Simulation summary

Compound, Case, Functional, Remark, Smallest bond length d(N–Si) [Å], d_max(N–Si) [Å], Surface–adsorbate N–Hf bond length [Å]
amorphous Si3N4 surface with 4.3 NH2 and 4.3 NH groups per nm², "surface N atom (bonded to 3 Si, and to Hf of the adsorbate; 1.5 Å below the adsorbate-free surface's top heavy atom) beside intact adsorbed Hf(OMe)4, 0.86 nm⁻² coverage", r2SCAN+rVV10, "one small patch, and a learned potential made the glass; the surface is metastable, as it has a lower form", 1.79, 1.85, 2.24